Within PET-OMat-S (machine-learned potential), rhombohedral Ga1 Ni1 O3 (space group #148) is found to have a V/N of 10 Å³ per atom.
The (010) surface of Ag2GeS2Te (space group Imm2) (17.8 Å film) was studied in vdW-DF2, where its CBM depth below vacuum equals 5.2 eV.
Ge(Sb) (next to 4 Ga) in trigonal Al1 As1 Ga1 Sb1 (space group #156) (substituted fraction x = 1/9) was studied in r2SCAN, where its substitution energy E_sub equals 0.5 eV.
Within r²SCAN+D3(BJ), V(Si)[0] in trigonal K2 Mg2 O7 Si2 (space group #162) (cell size N_atoms = 39) is found to have a total spin moment ms of the cell of 4 μB and a maximum spin magnetic moment on a single atom of 0.902 μB.
Within SevenNet-l3i5 (machine-learned potential), V(As)[0] (site 2 of 3) in tetragonal As4 Ba2 Cu3 Mg1 (space group #115) (30-atom cell, chemical potentials of the pure elements) is found to have a formation energy of 0.5 eV.
MnFe2Co3 (space group Cmmm) was studied in PBEsol (remark: without LO-TO splitting), where its highest Γ-point phonon frequency equals 314 cm-1.
SrPt2Cd4 (space group P42/mnm) was studied in HISS, where its average DOS within approximately ±0.4 eV of the Fermi level equals 0.298 states/eV per atom.
Within r2SCAN, the rhombohedral Ir2 Pd3 (10-11) surface (space group #166) (4.7-Å-thick slab) is found to have a surface formation energy of 2.1 J/m2.
The (110) surface of Co2PdAl3 (space group P4/mmm) (4.0 Å film) was studied in r2SCAN, where its mean nearest-neighbour distance equals 2.498 Å, its slab thickness between the outermost nuclei equals 2.157 Å and its separation of the closest pair of atoms equals 2.476 Å.
Within PET-MAD-S 1.6 (machine-learned potential), the (10-10) surface of HfN (space group P63/mmc) (10.8 Å film) is found to have a surface formation energy of 2.5 J/m2.
monoclinic Mn1 V10 (space group #12) was studied in MACE-MPA-0 (machine-learned potential), where its ΔHf equals -0.1 eV/atom.
Within vdW-DF, an ultrathin sheet of rhombohedral Ge1 O3 Sn1 (space group #148) (layer count 2) is found to have a CBM depth below vacuum of 2.5 eV.
monoclinic Cu11 Sb3 (space group #6) was studied in r2SCAN, where its a-axis lattice constant equals 4.865 Å, its b equals 4.213 Å and its c equals 9.875 Å.
P(As)[0] (site 4 of 4) in rhombohedral Al4 As4 B3 P3 (space group #160) (56-atom cell, chemical potentials of the pure elements) was studied in r²SCAN+D4 (remark: doubtful: it includes the strain energy of another functional's geometry), where its formation energy equals -0.6 eV.
MnFe3Ni (space group R3m) was studied in HSE06, where its magnetic moment equals 2.2 μB per atom.
Within r2SCAN, orthorhombic Al1 Hf1 Ru4 Ti2 (space group #47) is found to have an incompressibility of 222 GPa.